DFT results

When the reaction Ru(dmpd)2* + H* → Ru(dmpd)* + Hdmpd* on Ru(0001) precovered with 5.0 H per nm² (1.59 nm² cell, Hdmpd: 2,4-dimethyl-1,3-pentadiene, dmpd: 2,4-dimethylpentadienyl) is calculated with rev-vdW-DF2 (remark: the search may have missed a lower arrangement of the layer; the barrier may be too low, as DFT didn't follow the whole path; DFT didn't follow the whole path), the Ru-C distance in the transition state (breaking bond) is 2.16 Å, the C-H distance in the transition state (forming bond) is 1.64 Å, the magnitude of the transition state's imaginary frequency (rigid slab) is 760 cm-1, the net Bader charge on the adsorbate in the transition state is -0.28 e and the zero-point correction to the forward barrier is -0.18 eV.